Computed values

With r2SCAN+rVV10, we obtain for Ir2KSb2 (I4/mmm) a crystal density of 8.97 g/cm3, a cohesive energy of the solid of 4.66 eV per atom and a total DOS at the Fermi energy of 0.33 per eV per atom.
With r2SCAN+rVV10, we obtain for a GeHf2Pt2Sn(001) slab (I-42d) a surface energy γ of 2.3 J m-2.